hydroxylated HfO2(001) of the monoclinic phase, with 7.6 bridging OH groups per nm², reaction O-H* + (O)2SiCl2* → (O)3SiCl* + HCl (later ligand exchange; following O-H* + SiCl4 → O-SiCl3* + HCl and then O-H* + O-SiCl3* → (O)2SiCl2* + HCl; the grafted Si is bonded to three O of the surface), 1.06 nm² cell by HSE06-D3(BJ)//r²SCAN+rVV10 (remark: r2SCAN+rVV10 missed its lab check on barriers; the products lie above the transition state; the saddle covers only part of the step; the saddle may be that of another motion) -> activation barrier 1.39 eV, overall barrier (largest rise from any state to a later one, desorption included) 2.27 eV
aqueous [Sn(C6H4O2)(OH)3(H2O)]⁻ ion, octahedral, singlet, ligand bound by 2 phenolic O; ligand, in any protonation state: catecholate by B3LYP-D4/C-PCM with no outer waters -> shortest bond length from Sn to the ligand's phenolic O 2.090 Å, longest bond length from Sn to the ligand's phenolic O 2.096 Å, shortest bond length from Sn to hydroxide 2.028 Å, longest bond length from Sn to hydroxide 2.043 Å, bond length from Sn to water 2.403 Å
O vacancy near the amorphous La2O3/amorphous HfO2 interface, 1.3 Å into the amorphous HfO2 from interface 1, total charge +1, reaction: H in the O vacancy → the vacancy + H on a nearby anion by HISS + transition-state theory with a kT/h prefactor (remark: one path at one site in one model; the products have a lower arrangement; not checked against measurements) -> log10 of the zero-point-corrected reverse rate per second (at 125 °C) 5.7, log10 of the zero-point-corrected reverse rate per second (at 400 °C) 8.9
the gas-phase dissociation MnCp(CO)(CNMe) → Mn(CO)(CNMe) + Cp, CNMe: methyl isocyanide by B2GP-PLYP-D3(BJ)//ωB97X-D3(BJ) (remark: not checked against measurements; a ground state's spin is unsure; spin-contaminated) -> bond dissociation energy at 0 K 3.54 eV
galena (PbS) [Fm-3m], Mn on Pb's site, with the pure elements as reservoirs by r²SCAN+rVV10 with HSE06 band edges (remark: not checked against measurements) -> formation energy with Fermi level in mid gap -0.44 eV, most stable charge with Fermi level in mid gap 0.00 e
cleavage of the Si–O bond by aqueous F⁻ in the SiF3-OSiH3 cluster model of SiO2, 1 further explicit water, etchant at 1 mol/L, associative path by DLPNO-CCSD(T)/CBS//B3LYP-D4 plus ωB97M-V/SMD solvation (remark: this method missed its lab check; with so few waters the barrier may be far off) -> Gibbs energy barrier at 25 °C (largest rise from the reactants or any minimum reached first, even off the path) 84.4 kJ/mol, log10 of the Eyring rate per bond in s⁻¹ (25 °C, 1 mol/L of etchant) -2.0
otherwise H-covered diamond(110), reaction Br* + H* → HBr(g) (recombinative desorption) at two bonded surface atoms (C-Br and C-H), 1.07 nm² cell by r²SCAN+rVV10 (remark: the saddle covers only part of the step; the saddle may be that of another motion; the surface rearranged as it relaxed) -> Bader charge of the reacting H atom at the transition state 0.20 e, Bader charge of the reacting Br atom at the transition state -0.31 e
β-Ga2O3 [C2/m], Ca on Ga's site next to a vacancy of Ga, on the Ga site with 4 O neighbours at a mean 1.84 Å and the Ga site with 6 O neighbours at a mean 2.00 Å, net spin 1 μB at charge +1 and 2 μB at charge 0 by HISS (remark: the same atoms are lower as another defect; the spin is unsure; may be a broken-symmetry spin state; such values missed their lab check) -> emission width at 0 K (electron capture at charge +1) 0.60 eV
bare CoSi2(111), ending in a Si-Co-Si trilayer, surface Co atom (bonded to 7 Si, and to In of the adsorbate; 0.6 Å below the adsorbate-free surface's top heavy atom; one of 3 alike) beside reacted InMe3 (split into CH3In (on Co and Si), CH3 (on Co and Si) and CH3 (on Si)), coverage 0.91 per nm² by PBEsol ΔSCF on r²SCAN+rVV10 geometries (remark: its lab check passed, but had no case like this; other products may be lower) -> core-level Co 2p3/2 binding-energy shift (relative to the substrate's own line) -0.21 eV
4H-silicon carbide, Y-on-Si substitution (Y_{Si}), 4H polytype, quasi-cubic (k) Si site, neutral, 1 unpaired electron, 1e20 defects/cm³ by r²SCAN + T-matrix and Boltzmann transport (remark: this method missed its lab check; leaves out scattering by the defect's spin or reorientation; rough, as its electronic state depends on the k-points) -> mean phonon-defect scattering rate from the mass change alone (2 THz) 0.40 ns⁻¹, mean phonon-defect scattering rate from the mass change alone (3 THz) 2.6 ns⁻¹, mean phonon-defect scattering rate from the mass change alone (4 THz) 13 ns⁻¹, mean phonon-defect scattering rate from the mass change alone (6 THz) 270 ns⁻¹, mean phonon-defect scattering rate from the mass change alone (8 THz) 99 ns⁻¹, mean phonon-defect scattering rate from the mass change alone (12 THz) 58 ns⁻¹
zinc-blende gallium arsenide, W interstitial (W_{i}), charge +1, spin 1/2, about C3v symmetry, nucleus: As with 4 Ga at 2.46 to 2.50 Å and 1 W at 2.89 Å, 2.89 Å from the atom with the most spin, mean of 3 alike by hybrid DFT (HSE06) -> quadrupole coupling eQVzz/h of ⁷⁵As 69.0 MHz, field-gradient asymmetry η 0.71, net spin on the atom (in its Voronoi cell) -0.002 electrons, net s spin on the atom (in its PAW sphere) -0.001 electrons, net p spin on the atom (in its PAW sphere) -0.008 electrons, net d spin on the atom (in its PAW sphere) 0.001 electrons
amorphous phase of In-Ga-Zn-O with 1:3:2 cation stoichiometry, Ga atom (neighbours O at 1.86, 1.88, 1.88 and 1.94 Å; nearest metal Ga at 3.04 Å; 3.99 Å from the defect) at an O vacancy with one H 3.6 Å away (charge 0; as H on metal; the missing O was bonded to 1 Ga and 3 Zn; the metals nearest to the vacant site are Zn at 1.4 Å, Ga at 1.8 Å, Ga at 3.2 Å, Zn at 3.4 Å and Ga at 3.6 Å) by LAK on r²SCAN geometries (remark: not checked against measurements; a learned potential made the glass; the isotropic part lacks core polarization; this form is never the stable one in HSE06) -> isotropic ⁶⁹Ga hyperfine coupling 45.6 MHz, principal ⁶⁹Ga hyperfine value (smallest in size) 43.5 MHz, principal ⁶⁹Ga hyperfine value (middle in size) 43.9 MHz, principal ⁶⁹Ga hyperfine value (largest in size) 49.2 MHz
aqueous cleavage of the Si-O bond of Si(OH)3-OPO(OH)2 (a cluster model of phosphosilicate glass) by HF with H3PO4, 3 further explicit waters, etchant at 1 mol/L, its parts already together, an alternative to the lowest path found, associative path by LC-ωPBE-D3(BJ)/SMD//B3LYP-D4 (remark: this method missed its lab check) -> Gibbs energy barrier at 25 °C (largest rise from the reactants or any minimum reached first) 47.9 kJ/mol
rhombohedral LaAlO3 [R-3c], Sr on La's site next to interstitial H, charge 0, C1 symmetry, local vibrational mode: the highest of 3, mainly a stretch of O-H by DFT (r2SCAN) (remark: rough, as the stretch pulls hard on its neighbours) -> harmonic wavenumber 3270 cm-1, harmonic wavenumber (D in place of the defect's H) 2384 cm-1, harmonic wavenumber (¹⁸O in place of ¹⁶O at an O 0.98 Å from the defect's H) 3259 cm-1
zirconium disilicide [Cmcm], freestanding NW (wire axis ∥ [100], D = 0.93 nm), 15 atoms per repeat, as Zr5Si10, 300 K, current along the wire, by projection on atomic spheres by DFT (r2SCAN) (remark: partly reconstructed from the ideal cut; magnetic here, unlike the bulk, perhaps spuriously; its moments gain little, and may vanish with more k-points) -> share of the ballistic conductance (on the undercoordinated atoms) 85.0 %
InGaZnO4 [P2/m], Ga on Zn's site next to Li on Zn's site, Ga and Zn ordered in rows, charge +1, spin 1/2, about C1 symmetry, nucleus: Li with 4 O at 1.92 to 2.03 Å, part of the defect, 2.01 Å from the atom with the most spin by hybrid DFT (HSE06) -> principal ⁷Li hyperfine value (smallest in size) 2.10 MHz, principal ⁷Li hyperfine value (middle in size) -5.29 MHz, principal ⁷Li hyperfine value (largest in size) -6.25 MHz